DFT results

compound & system & method & remark & adsorption energy (negative if bound) [eV] \\
\hline
HfCp2Me2 adsorbed on Mo(110), with half a layer of O in threefold hollows (2×1) & molecular adsorption, coverage 0.89 nm⁻² & vdW-DF2 & not checked against measurements; at best metastable, as a reacted form is lower in r2SCAN+rVV10 & -0.77 \\